Calculated properties

Formula	Space group	System	Functional	Remark	Midgap formation energy [eV]
Si2ON2	Cmc21	F on N's site, in the growth that favours it most	r²SCAN with HSE06 band edges	-	3.83
BaSm2PtO5	P4/mbm	O vacancy, site 2b at 0 0 0.5, in the growth that favours it most	r²SCAN with HSE06 band edges	further charges may be stable	2.17
SiC	P3m1	interstitial Li, in the growth that favours it most	r²SCAN with HSE06 band edges	-	1.23
tetragonal BaTiO3	P4mm	Ti vacancy, in the growth that favours it most	r²SCAN with HSE06 band edges	By its imaginary polar vibration the perfect crystal would distort at 0 K, and these numbers are for the undistorted form	1.71